A defect pair of Sr on the Hf site and Nb on the Hf site in baddeleyite-type hafnium oxide (charge 0, spin 1/2, about C1 symmetry, nucleus: O with 1 O at 2.08 Å and 4 Hf at 2.19 to 2.46 Å, 2.08 Å from the atom with the most spin) was studied in HSE06 (remark: this charge is never the stable one), where its isotropic ¹⁷O hyperfine coupling a equals -80.5 MHz, its axial ¹⁷O hyperfine coupling b (A∥ = a + 2b) equals -69.5 MHz, its quadrupole coupling eQVzz/h of ¹⁷O equals -6.43 MHz, its field-gradient asymmetry η equals 0.05, its net spin on the atom (in its Voronoi cell) equals 0.424 electrons and its net s spin on the atom (in its PAW sphere) equals 0.013 electrons.